Task: estimate the LDA result for a sheet of ordered Sn₀.₅Ge₀.₅Se₂ (space group No. 15) (1 layer thick).
Answer: IP 6.03 eV